Computed values

Task: estimate the r2SCAN+DMFT at 600 K with a fixed double counting, paramagnetic result for MgZr2Fe2 in P4/mbm (double counting: fixed, bands: r2scan, kelvin: 600).
Answer: DMFT bandgap Eg in the PM phase 0.0 eV, largest long-lived local moment along one axis in paramagnetic DMFT 0.71 μB and maximum root-mean-square z component of the instantaneous local moment in DMFT 1.86 μB

Task: estimate the r2SCAN result for Cu₄Si₃ in R3̄m.
Answer: ρ 5.63 g/cm³, E_hull (compound itself excluded from the hull) 167 meV per atom, cohesive energy (E_coh) 4.12 eV per atom and electronic density of states at the Fermi level N(EF) 0.18 per eV per atom